Simulation summary

| Formula | Space group | experimental value | Functional | Cohesive energy E_coh [eV/atom] |
|---|---|---|---|---|
| tetragonal Zr2Ag intermetallic | I4/mmm | - | r²SCAN+rVV10 | 5.14 |
| triclinic Ce6Si4S17 | P-1 | - | r2SCAN | 5.16 |
| defect chalcopyrite HgIn2Te4 | - | - | r2SCAN | 2.45 |
| B1 SrSe | - | cohesive energy 776 kJ/mol, or 4.02 eV per atom (heats of formation) | r2SCAN | 4.54 |